Calculated properties

Compound & Symmetry & System & Theory & Basal-plane ρ_e-ph at room temperature [μΩ·cm] & Phonon-induced electrical resistivity in the c direction at room temperature [μΩ·cm] & Electron-phonon coupling parameter & Electron mean free path at room temperature [nm] \\
\hline
SrPdRhGe2 (strontium palladium rhodium germanide) & I-4m2, tetragonal & on the lattice of CaPdRhGe2 & DFT (PBEsol) & 30.40 & 22.93 & 0.385 & 5.799 \\